Simulation summary

Crystal & Space group & Case & Method & Conduction band minimum below the vacuum level [eV] \\
\hline
Hg1 S2 Zn1(11$\bar{2}$0) slab & P3m1, trigonal & d$_{slab}$ = 7.9 Å & PBEsol+D3(BJ) & 4.37 \\